Computed values

AuBi (Fm3̄m, no. 225)
functional: SevenNet-l3i5 (machine-learned potential)
volume per atom: 26.8 Å^3/atom

Zr₂NiAl₈ (P4/mmm, no. 123), neutral zirconium antisite on the aluminum site (ZrAl) (site 2 of 3), 44-atom simulation cell, with respect to the elemental phases
functional: optB88-vdW
remark: doubtful: it includes the strain energy of another functional's geometry
formation energy: 0.40 eV

ZrSi₂ (100) (Cmcm, no. 63), slab thickness = 9.2 Å
functional: HSE06
DOS within ~0.2 eV of E_F: 0.432 states/eV per atom

In₃GaAs₄ (Pm, no. 6), tin-on-arsenic substitution (SnAs) (site 4 of 4), substitution level 1/16
functional: HSE06
remark: doubtful: it includes the strain energy of another functional's geometry
energy of substitution: 1.85 eV

Na₂In₂SiS₆ (Cc, no. 9), antimony-on-sulfur substitution (SbS) (site 1 of 6), substitution level 1/24
functional: PET-OMat-S+D3(BJ) (machine-learned potential)
energy of substitution: 2.71 eV

Ti₅AlSb₂ (I4/mcm, no. 140)
functional: PBEsol
bulk elastic modulus: 127 GPa

Co3Cu4 (R3m)
functional: r2SCAN
length of lattice vector a: 2.492 Å
c-axis lattice parameter: 43.62 Å
density: 9.151 g cm⁻³
mean NN distance: 2.472 Å
shortest interatomic distance d_min: 2.422 Å

AgAl₆ (C2/m, no. 12)
functional: PBEsol
DOS within ~0.4 eV of E_F: 0.370 states/eV per atom

V₄Mo₃Co (P4/mmm, no. 123), niobium-on-molybdenum substitution (Nb_Mo) (8-fold site), substitution level 1/12
functional: r2SCAN
energy of substitution: 0.36 eV

Lu₂MnSe₄ (I4₁/amd, no. 141)
functional: HSE06
computed largest E_g near the Fermi energy: 1.553 eV
computed E_gap (HOMO-LUMO): 1.553 eV
largest local spin magnetic moment μ_spin: 4.502 μ_B

A15 V₃Pd
functional: LDA
remark: doubtful: it includes the strain energy of another functional's geometry
formation energy from the elements: -0.15 eV atom⁻¹

D03 Fe₃Si, gold-on-silicon substitution (AuSi), substitution level 1/8
functional: PBEsol+DMFT
largest persistent d-electron local moment in the paramagnet: 2.397 μ_B
max. instantaneous d moment: 2.650 μ_B